Simulation summary

Task: estimate the r2SCAN+rVV10 result for the band of the umbrella of SiH3 bonded to Si (one mode per cell) at the reacting site after the step Si2H6(g) → Si2H5* + H* (at two bonded surface atoms (bare Si and bare Si)) on Si(110) surface with all other sites capped by H (1.3 nm² supercell) (remark: not checked against measurements; this method's intensities are noisy on Si and Ge, and weak ones by twofold or more; the product may have lower forms).
Answer: IR intensity per cell with the field normal to the surface 27 km/mol

Q: What does r2SCAN+rVV10 give for the band of the Hf-O stretch of OH bonded to Hf (the 3rd highest in wavenumber of 3 such; 2 modes per cell) at the reacting site before the step Hf-O-H* + ZrCl4 → Hf-O-ZrCl3* + HCl (earlier: HfCl4 binds at O-H and loses Cl as HCl, then H2O replaces the grafted group's Cl with OH, releasing HCl (three times)) on α-cristobalite SiO2(101) with 4.9 single silanols per nm² (1.6 nm² cell) (remark: not checked against measurements)?
A: The IR intensity per cell with the field normal to the surface is 14 km/mol.